Calculated properties

N_O+F near the a-SiO₂/a-InGaZnO₄ interface (model 2), within non-crystalline InGaZnO₄, 3.5 Å from interface no. 1; TASK (remark: one site in one model; includes a wider rearrangement of the stack; an unsure charge correction; its depth differs with its charge; the same calculation in HSE06 missed its lab check); (+4/-2) charge transition level above the VBM of amorphous InGaZnO₄: 1.33 eV
substitutional Al on an Ga site with added F near the amorphous HfO₂/amorphous InGaZnO₄ interface, within non-crystalline InGaZnO₄, 2.9 Å from interface no. 1; HISS (remark: one site in one model; involves a charge at which the stack's own anions bond to each other; its depth differs with its charge; the same calculation in HSE06 missed its lab check); (+1/-1) charge transition level above the VBM of amorphous InGaZnO₄: 1.87 eV